DFT results

1. orthorhombic indium gallium phosphide InGa₂P₃ (space group Imm2), -2% biaxial strain in the (001) plane: DFT-PBEsol d_max from Ga to its first coordination shell 2.356 angstrom, lattice strain Δd/d_0 of the (001) planes 1.895 %
2. Ti4GaAl3 (space group Pmmm), +1.5% biaxial strain in the (010) plane: DFT-PBE d_max from Ga to its first coordination shell 2.867 angstrom, lattice strain Δd/d_0 of the (010) planes -1.010 %
3. monoclinic ordered Ga₀.₇₅Al₀.₂₅As (space group Cm), +4.5% uniaxial strain along [001]: DFT-PBEsol d_max from Ga to its first coordination shell 2.509 angstrom, mean strain normal to the load axis -1.218 %
4. Sc8InGaAl2N12 (space group P-1), -4.5% biaxial strain in the (001) plane: DFT-PBE d_max from Ga to its first coordination shell 2.152 angstrom, lattice strain Δd/d_0 of the (001) planes 1.968 %
5. monoclinic ordered Ga₀.₅Al₀.₅Sb (space group Pm), +0.8% uniaxial strain along [010]: DFT-PBEsol d_max from Ga to its first coordination shell 2.665 angstrom, mean strain normal to the load axis -0.206 %
6. monoclinic ordered In₀.₅Ga₀.₅As₀.₂₅Sb₀.₇₅ (space group Cm), +1.5% biaxial strain in the (001) plane: DFT-PBEsol d_max from Ga to its first coordination shell 2.690 angstrom, lattice strain Δd/d_0 of the (001) planes -1.317 %
7. orthorhombic ordered In₀.₅Ga₀.₅Se₀.₅Te₀.₅ (space group Fmmm), +1.5% biaxial strain in the (001) plane: DFT-r2SCAN d_max from Ga to its first coordination shell 2.658 angstrom, lattice strain Δd/d_0 of the (001) planes -1.039 %
8. orthorhombic Ag₆GaBi intermetallic (space group Pmm2), -1.5% biaxial strain in the (001) plane: DFT-PBE d_max from Ga to its first coordination shell 3.117 angstrom, lattice strain Δd/d_0 of the (001) planes 1.855 %
9. monoclinic ordered In₀.₅Ga₀.₅N (space group Cm), -0.5% uniaxial strain along [001]: DFT-PBEsol d_max from Ga to its first coordination shell 1.999 angstrom, mean strain normal to the load axis 0.160 %
10. monoclinic yttrium iridium gallium antimonide Y₃Ir₂Ga₂Sb₂ (space group C2/m), +0.5% uniaxial strain along [001]: DFT-PBEsol d_max from Ga to its first coordination shell 2.513 angstrom, mean strain normal to the load axis -0.214 %
11. monoclinic indium gallium oxide InGaO₃ (space group Cm), +3% biaxial strain in the (100) plane: DFT-PBE d_max from Ga to its first coordination shell 2.189 angstrom, lattice strain Δd/d_0 of the (100) planes -4.396 %
12. orthorhombic ordered Ga₀.₅Al₀.₅As₀.₂₅P₀.₇₅ (space group Fmm2), -1% uniaxial strain along [010]: DFT-PBE d_max from Ga to its first coordination shell 2.466 angstrom, mean strain normal to the load axis 0.230 %
13. monoclinic Ga₃Al₃NP₅ (space group Cm), +1% uniaxial strain along [010]: DFT-PBE d_max from Ga to its first coordination shell 2.426 angstrom, mean strain normal to the load axis -0.221 %
14. orthorhombic ordered CuGa₀.₅Al₀.₅O₂ (space group Pnnm): DFT-PBEsol d_max from Ga to its first coordination shell 1.994 angstrom
15. GaInPSb (space group Pmm2), +2% biaxial strain in the (001) plane: DFT-PBE d_max from Ga to its first coordination shell 2.676 angstrom, lattice strain Δd/d_0 of the (001) planes -1.858 %
16. monoclinic ordered MgGa₀.₅Al₁.₅O₄ (space group C2/m), -0.8% biaxial strain in the (100) plane: DFT-PBE d_max from Ga to its first coordination shell 2.031 angstrom, lattice strain Δd/d_0 of the (100) planes 0.721 %
17. triclinic indium gallium aluminum arsenide In₂Ga₃AlAs₆ (space group P1), +1.2% biaxial strain in the (001) plane: DFT-r2SCAN d_max from Ga to its first coordination shell 2.503 angstrom, lattice strain Δd/d_0 of the (001) planes -0.474 %
18. orthorhombic Nb₅Ga₁₃ intermetallic (space group Cmmm), -2% uniaxial strain along [001]: DFT-PBE d_max from Ga to its first coordination shell 3.232 angstrom, mean strain normal to the load axis 0.701 %
19. orthorhombic ordered Ga₀.₄Al₀.₆Sb (space group Imm2), -2.25% biaxial strain in the (100) plane: DFT-r2SCAN d_max from Ga to its first coordination shell 2.651 angstrom, lattice strain Δd/d_0 of the (100) planes 1.425 %
20. orthorhombic PtRu₂GaAl₂ intermetallic (space group Cmmm), at 5 GPa: DFT-PBE d_max from Ga to its first coordination shell 2.608 angstrom, volume change -2.325 %
21. GaAlP2 (space group Cm), +0.8% biaxial strain in the (001) plane: DFT-PBEsol d_max from Ga to its first coordination shell 2.370 angstrom, lattice strain Δd/d_0 of the (001) planes -0.628 %
22. orthorhombic indium gold gallium phosphide In₂AuGaP₄ (space group Pmm2), -1.2% biaxial strain in the (100) plane: DFT-PBEsol d_max from Ga to its first coordination shell 2.391 angstrom, lattice strain Δd/d_0 of the (100) planes 1.101 %
23. monoclinic indium gallium aluminum phosphide InGa₄AlP₆ (space group Cm), +1.5% biaxial strain in the (100) plane: DFT-PBEsol d_max from Ga to its first coordination shell 2.408 angstrom, lattice strain Δd/d_0 of the (100) planes -0.891 %
24. β-gallium(III) oxide (space group C2/m), +1.5% biaxial strain in the (010) plane: DFT-PBEsol d_max from Ga to its first coordination shell 2.085 angstrom, lattice strain Δd/d_0 of the (010) planes -0.844 %